First-principles data

In3AlSb4 (Pmm2) was studied in GGA-PBE, where its atomic volume equals 35 Å3/atom.
In experiments on GeSe2 (layered, α-GeS2 type, P21/c), the density is 4.39 g/cm³. Within GGA-PBE, GeSe2 (Fdd2) is found to have a cell length a of 11.73 Å, a lattice parameter b of 24.20 Å, a lattice constant c of 8.665 Å, a density of 3.734 g cm⁻³, an average nearest-neighbor distance of 2.398 Å and an average distance between Ge and its 4 nearest neighbours of 2.400 Å.
AlAsGeSe (P4/mmm) was studied in optB88-vdW (remark: doubtful: it includes the strain energy of another functional's geometry), where its enthalpy of formation equals -0.3 eV/atom.
A15 Nb3Al (Pm-3n) was studied in GGA-PBEsol (remark: doubtful: the average over energy may be far from the value at the Fermi level itself, and can even change the other way), where its DOS near E_F (about ±0.4 eV) equals 1.283 states/eV per atom.
Neutral Xe in an interstitial position in wurtzite CdO (supercell of 36 atoms) was studied in r²SCAN, where its greatest distance moved by any host atom equals 1.587 Å.
Within GGA-PBEsol, C40 Si2V (0001) (t_film = 8.5 Å) is found to have an E_surf of 2.4 J/m2.
Within GGA-PBE, the (11-20) surface of CdZnSe2 (R3m) (4.1 Å film) is found to have a conduction band minimum below the vacuum level of 3.6 eV.
Within SevenNet-l3i5+D3(BJ) (machine-learned potential), CdMgO4Zn2 (Pm) is found to have a bulk modulus B_0 of 121 GPa.
Within HSE06@PBE, ordered In0.5Al0.5N (11-20) (R3m) (t_film = 9.9 Å) is found to have a VBM depth below vacuum of 6.0 eV.
HfSe2Te2Ti (P2/m) was studied in PBE+D3(BJ), where its cell length a equals 6.335 Å, its lattice parameter b equals 3.657 Å and its lattice constant c equals 6.427 Å.
Within GGA-PBE, GePdTi (10-10) (P-62m) (t_film = 9.6 Å) is found to have an E_surf of 1.7 J/m2.
Within BLYP, an In substitutional on Al (next to 8 Al, 2 Ti and 2 W) in Al6TiW (C2/m) (substituted fraction x = 1/18) is found to have a DOS near E_F (about ±0.4 eV) of 0.303 states/eV per atom.
A neutral vacancy on the Te sublattice (6-fold site) in GeSb4Te4 (P-3m1) (relative to the pure elements, supercell of 36 atoms) was studied in PET-OMat-S (machine-learned potential), where its E_f equals 1.7 eV.
Within revPBE, C2InV (11-20) (R3m) (t_film = 6.8 Å) is found to have a calculated band gap of 0.2 eV.
Within PW91, ordered Zr0.5Ti0.5N (P-6m2) is found to have a DOS near E_F (about ±0.2 eV) of 0.276 states/eV per atom.
A sheet of As2Se2S was studied in revTPSS, where its m_e* equals 0.83 m_0.